DFT results

Task: estimate the r2SCAN+rVV10 result for ordered Tl2Te0.5S0.5 in C2/c, #15.
Answer: computed band gap Eg 0.61 eV

Q: What does DFT-r2SCAN give for Mg4Ga2N in I4_1/amd, #141?
A: The computed band gap Eg is 0.00 eV.

Task: estimate the DFT-HSE06 result for Na2MgHfSe4 in P2/m, #10.
Answer: computed band gap Eg 1.71 eV

Q: What does DFT-HSE06 give for MgPtAu2O4 in P2/m, #10?
A: The computed band gap Eg is 0.76 eV.

Task: estimate the DFT-HSE06 result for Mn2IBr2F in P3m1, #156.
Answer: computed band gap Eg 2.63 eV

Q: What does DFT-r2SCAN give for PuCuSbH in P3m1, #156?
A: The computed band gap Eg is 0.09 eV.

Q: What does GW (G₀W₀@r2SCAN) give for Zn3Mo2O9 in P2_1/m, #11?
A: The computed band gap Eg is 5.45 eV.

Task: estimate the DFT-r2SCAN result for Mg2Pd4Cu3 in C2/m.
Answer: computed band gap Eg 0.00 eV

Q: What does DFT-r2SCAN give for Ta4W5Mo4 in C2/m, #12?
A: The computed band gap Eg is 0.00 eV.

Q: What does DFT-r2SCAN give for Pd5Zn2In in Pbam, #55?
A: The computed band gap Eg is 0.00 eV.

Q: What does DFT-r2SCAN give for PuRhPdAu in Pmmm, #47?
A: The computed band gap Eg is 0.00 eV.

Q: What does DFT-r2SCAN give for RaCuTe2O7 in Ama2, #40?
A: The computed band gap Eg is 1.68 eV.

Task: estimate the DFT-r2SCAN result for Na5V2N5 in C2/m.
Answer: computed band gap Eg 1.75 eV

Task: estimate the DFT-HSE06 result for Sr4Ca4Mn7TiO24 in Cm.
Answer: computed band gap Eg 2.07 eV

Q: What does DFT-r2SCAN give for Ti2Ni in Fd-3m?
A: The computed band gap Eg is 0.00 eV.

Q: What does DFT-r2SCAN give for SrAg2AuIn in Imm2?
A: The computed band gap Eg is 0.00 eV.

Task: estimate the DFT-HSE06 result for Cd2Fe(PO4)2 in P-1, #2.
Answer: computed band gap Eg 3.23 eV

Task: estimate the DFT-HSE06 result for C10H12Br4CuN2 in C2/c, #15.
Answer: computed band gap Eg 2.20 eV

Task: estimate the DFT-HSE06 result for ordered Y2GeSe0.5S0.5 in P2/m, #10.
Answer: computed band gap Eg 0.00 eV

Task: estimate the DFT-r2SCAN result for AgBiO(SeO4) in C2/c.
Answer: computed band gap Eg 1.04 eV

Task: estimate the DFT-HSE06 result for C14H14O3 in P-1, #2.
Answer: computed band gap Eg 2.84 eV

Task: estimate the DFT-r2SCAN result for ZrNb3O6 in R-3, #148.
Answer: computed band gap Eg 1.22 eV

Task: estimate the DFT-HSE06 result for tetragonal Ru2Si3 in P-4c2.
Answer: computed band gap Eg 0.87 eV
Measurements on it find a band gap of 0.44 eV (high-temperature, thermal gap).

Task: estimate the r2SCAN+U result for CuMgSi4O10 in P4/ncc, #130.
Answer: computed band gap Eg 2.76 eV

Q: What does DFT-r2SCAN give for Nb4FeGe3 in I4/mcm, #140?
A: The computed band gap Eg is 0.00 eV.

Task: estimate the DFT-HSE06 result for NaBiWO4(SeO4) in I-4, #82.
Answer: computed band gap Eg 5.11 eV

Q: What does DFT-HSE06 give for Li3U2PuS6 in C2/m, #12?
A: The computed band gap Eg is 0.13 eV.

Q: What does DFT-HSE06 give for Ca3MgTe4 in P4/mmm, #123?
A: The computed band gap Eg is 2.09 eV.

Task: estimate the DFT-HSE06 result for Ce4N2Se3 in Pnma, #62.
Answer: computed band gap Eg 1.75 eV

Task: estimate the DFT-HSE06 result for molybdenum trioxide in R3c, #161.
Answer: computed band gap Eg 3.69 eV
In the lab, MoO3 (Pnma) shows a band gap of 2.9 eV (direct).

Q: What does DFT-HSE06 give for ordered Na2Se0.5S0.5 in I4_1/amd, #141?
A: The computed band gap Eg is 3.26 eV.

Task: estimate the DFT-HSE06 result for LiCa2PdN in P4/mmm, #123.
Answer: computed band gap Eg 0.00 eV